Simulation summary

crystal  symmetry  system  functional  result
SnAu2Y  Fm-3m  119Sn Mössbauer spectrum  r2SCAN  Sn Mössbauer isomer shift with respect to CaSnO3 or SnO2 2.10 mm/s; quadrupolar splitting for Sn 0.00 mm/s
SnV2Ta  P4/mmm  119Sn Mössbauer spectrum  r2SCAN  Sn Mössbauer isomer shift with respect to CaSnO3 or SnO2 1.38 mm/s; quadrupolar splitting for Sn -0.51 mm/s; Vzz(Sn) 6.10 ×10²¹ V/m²; Sn quadrupolar asymmetry parameter ηQ 0.00
Sr2FeSnO6  P4/mmm  119Sn Mössbauer spectrum  r2SCAN  Sn Mössbauer isomer shift with respect to CaSnO3 or SnO2 -0.05 mm/s; quadrupolar splitting for Sn -0.69 mm/s; Vzz(Sn) 8.34 ×10²¹ V/m²; Sn quadrupolar asymmetry parameter ηQ 0.00
SnCrSe4  C2/m  119Sn Mössbauer spectrum  r2SCAN+rVV10  Sn Mössbauer isomer shift with respect to CaSnO3 or SnO2 1.56 mm/s; quadrupolar splitting for Sn 0.16 mm/s; Vzz(Sn) -1.66 ×10²¹ V/m²; Sn quadrupolar asymmetry parameter ηQ 0.92